hexagonal La₂O₃ [No. 164], Mn substituting for La, charge +1, spin 3/2, about Cs symmetry, nucleus: La with 7 O at 2.35 to 2.71 Å, 4.02 Å from the atom with the most spin, mean of 2 alike | PBEsol on HSE06 geometries (remark: hardly checked against measurements for such a metal; this charge is never the stable one; the isotropic part lacks core polarization) | ¹³⁹La Fermi contact hyperfine coupling: 9.55 MHz | anisotropic ¹³⁹La hyperfine coupling constant b (A∥ = a + 2b): 1.07 MHz